Ti4RuPtSi4 in C2/m was studied in DFT-HSE06, where its B<sub>0</sub> equals 187 GPa.